the reaction Ni(tmeda)Cl2* + Al(CH3)3* → Ni(tmeda)Cl* + Al(CH3)3Cl* on Ni(111) (tmeda: tetramethylethylenediamine) was studied in r2SCAN+rVV10//rev-vdW-DF2 (remark: the same calculation in rev-vdW-DF2 missed its lab check; the path may rise further; only an estimate, as no saddle converged; the top lies below the separated reactants or products), where its activation energy relative to the separately adsorbed reactants equals -0.24 eV.
Within r2SCAN+rVV10//rev-vdW-DF2, the reaction Si3H8* + Cl* → SiH3SiH2SiH2* + HCl* on Si-terminated MnP-type RhSi(011) (axes b < a < c) precovered with 7.6 Cl per nm² (1.58 nm² cell) (remark: the same calculation in rev-vdW-DF2 missed its lab check on clean surfaces' barriers; an adsorbed state may be short-lived; the layer rearranges into a higher form than its reference, and a lower one may exist) is found to have an activation energy relative to the separately adsorbed reactants of 1.03 eV.
Within r2SCAN+rVV10//rev-vdW-DF2, the reaction SiH4* + Cl* → SiH3* + HCl* on Si-terminated tetragonal WSi2(112) precovered with 8.0 Cl per nm² (slab area 1.24 × 10⁻¹⁴ cm² per cell) (remark: the same calculation in rev-vdW-DF2 missed its lab check on clean surfaces' barriers; the surface itself rearranges; the layer rearranges into a lower form than its reference; the layer has a lower arrangement that the search missed; the barrier may be too high, as the path starts above the reactants' lowest state; the layer rearranges into a higher form than its reference, and a lower one may exist; may include a further rebuilding of the surface) is found to have an activation energy relative to the separately adsorbed reactants of 1.90 eV.
Within r2SCAN+rVV10//rev-vdW-DF2, the reaction HfCp(NH)* + H* → Hf(NH)* + CpH* on Hf/N-terminated HfN(100) (remark: the same calculation in rev-vdW-DF2 missed its lab check; the saddle is only one stage's, and another may be higher; DFT didn't follow the whole path) is found to have an activation energy relative to the separately adsorbed reactants of 2.07 eV.
Within r2SCAN+rVV10//rev-vdW-DF2, the reaction RuCp2* + H* → Ru(Cp)* + CpH* on Ru(10-15) precovered with 11.8 H per nm² (slab area 1.69 × 10⁻¹⁴ cm² per cell) (remark: the same calculation in rev-vdW-DF2 missed its lab check on clean surfaces' barriers; an adsorbate's ring lies on the surface, and has nearly left its metal; the barrier may be far too high, as the path may not begin at the reactant's lowest pose; the barrier may be too low, as DFT didn't follow the whole path; DFT didn't follow the whole path) is found to have an activation energy relative to the separately adsorbed reactants of 1.84 eV.
the reaction RhCp(CO)2* + O* → Rh(CO)2* + cyclo[CH(O)CHCHCHCH]* on Rh(211) precovered with 7.9 O per nm² (slab area 1.78 × 10⁻¹⁴ cm² per cell) was studied in rev-vdW-DF2 (remark: this method missed its lab check on clean surfaces' barriers; the layer rearranges into a higher form than its reference, and a lower one may exist; an adsorbate's ring lies on the surface, and has nearly left its metal), where its activation energy relative to the separately adsorbed reactants equals 1.41 eV.
Within rev-vdW-DF2, the elementary step NiCl2(ads) + H(ads) → NiCl(ads) + HCl(ads) on NiSi(111) (Ni/Si termination) precovered with 2.6 H atoms/nm² (slab area 1.16 × 10⁻¹⁴ cm² per cell) (remark: this method missed its lab check on clean surfaces' barriers; the layer rearranges into a higher form than its reference, and a lower one may exist; it may split as it lands; the barrier may be too low, as DFT didn't follow the whole path) is found to have an activation energy relative to the separately adsorbed reactants of 1.18 eV.
Within optB88-vdW//rev-vdW-DF2, SiH4* + I* -> SiH3* + HI* on Si/Ti-terminated Ti5Si3 (0001) (remark: the same calculation in rev-vdW-DF2 missed its lab check; the program warned about an electronic state; a much lower path may exist; the path's real top is probably higher; only an estimate, as no saddle converged) is found to have an activation energy relative to the separately adsorbed reactants of 3.10 eV.
Within RPBE//rev-vdW-DF2, Al(CH3CH(CH2)CH3)3* + CuCl* → Al(CH3CH(CH2)CH3)3Cl* + Cu* on the Al/Cu-terminated (101) surface of θ-CuAl2 (remark: only an estimate, as no saddle converged) is found to have an activation energy relative to the separately adsorbed reactants of 0.58 eV.
Within rev-vdW-DF2, the reaction Co(iPr-amd)2* + H* → Co(iPr-amd)* + HiPr-amd* on Co(0001) (HiPr-amd: N,N'-diisopropylacetamidine, iPr-amd: N,N'-diisopropylacetamidinate) (remark: this method missed its lab check; a lower minimum lies just before the saddle; DFT didn't follow the whole path) is found to have an activation energy relative to the separately adsorbed reactants of 0.98 eV.
Within optB88-vdW//rev-vdW-DF2, the surface reaction Ni(CH3)Cl_ads + H_ads → NiCl_ads + CH4_ads on Al-terminated Ni2Al3(10-11) (remark: the same calculation in rev-vdW-DF2 missed its lab check; the saddle is only one stage's, and another may be higher; DFT didn't follow the whole path) is found to have an activation energy relative to the separately adsorbed reactants of 1.24 eV.
Within r2SCAN+rVV10//rev-vdW-DF2, MoOF4* + Si* → MoOF3* + SiF* on Mo(110) (10.7 Si/nm² precoverage) (slab area 1.12 × 10⁻¹⁴ cm² per cell) (remark: the same calculation in rev-vdW-DF2 missed its lab check on clean surfaces' barriers; an adsorbed state may be short-lived; a lower path, on which other bonds change too, may exist; the barrier may be too low, as DFT didn't follow the whole path; DFT didn't follow the whole path) is found to have an activation energy relative to the separately adsorbed reactants of 0.78 eV.
Within optB88-vdW//rev-vdW-DF2, ZrHF3_ads + H_ads → ZrF3_ads + H2_ads on the Al-terminated D023-ZrAl3(110) surface (remark: the same calculation in rev-vdW-DF2 missed its lab check; the saddle is mainly another motion than the bond's breaking) is found to have an activation energy relative to the separately adsorbed reactants of 1.38 eV.
HI* + O* ⟶ OH* + I* over the Si termination of HfSi(210) (axes b < c < a) was studied in r2SCAN+rVV10//rev-vdW-DF2 (remark: the same calculation in rev-vdW-DF2 missed its lab check), where its activation energy relative to the separately adsorbed reactants equals 0.30 eV.
Within optB88-vdW//rev-vdW-DF2, the elementary step CH3OH* + F* → CH3O* + HF* on Pt(111) (remark: the same calculation in rev-vdW-DF2 missed its lab check; a lower minimum lies just before the saddle; the top lies below the separated reactants or products) is found to have an activation energy relative to the separately adsorbed reactants of 0.02 eV.
the reaction ZrI4* + SiCl3* → ZrI3* + SiCl3I* on Si-terminated ZrSi2(021) (axes c < a < b) was studied in optB88-vdW//rev-vdW-DF2 (remark: the same calculation in rev-vdW-DF2 missed its lab check; only an estimate, as no saddle converged; the top lies below the separated reactants or products), where its activation energy relative to the separately adsorbed reactants equals 0.92 eV.